DFT results

crystal	space group	system	functional	remark	energy of substitution [eV]
TaW2Mo2	R-3m	Hf substituting for W, 1 in 14	N12	doubtful: it includes the strain energy of another functional's geometry	0.1
AlGaIn4Sb6	C2, #5	Tl_In defect (site 1 of 4), sublattice concentration 1/12	GGA-PBEsol	-	0.3
Sb2Se3	-	Te_Se defect (site 1 of 2) in a sheet, sublattice concentration 1/18	PET-OMat-S (machine-learned potential)	-	0.3
Cd4S3Te	Cm, #8	Cl_Te defect, sublattice concentration 1/4	HSE	-	0.2
Ca2InZn2	P4/mbm, #127	Mg_In defect, sublattice concentration 1/6	r2SCAN+SOC	doubtful: it includes the strain energy of another functional's geometry	0.7
CTiZr2	P-6m2, #187	B_C defect, sublattice concentration 1/8	GGA-PBEsol	-	1.2
Al3As4Ga	Cm, #8	B_Ga defect (site 1 of 2), sublattice concentration 1/4	DFT-LDA	doubtful: it includes the strain energy of another functional's geometry	1.7
CuPd2Sn	P4/mmm, #123	Ga_Sn defect, sublattice concentration 1/8	HSE	-	-0.3
AsNi2Sn	Pmmn, #59	Ge_Sn defect, sublattice concentration 1/8	HSE	-	0.2
B6Co21Mn2	Fm-3m, #225	Ni_Co defect (3-fold site), sublattice concentration 1/21	SOGGA11	doubtful: it includes the strain energy of another functional's geometry	0.0
kagome-staircase Ni3O8V2	-	Li_V defect, sublattice concentration 1/4	r²SCAN	-	7.3
Al3Cu2	P-3m1, #164	Ir_Al defect (11-fold site), sublattice concentration 1/18	DFT-LDA	doubtful: it includes the strain energy of another functional's geometry	-1.5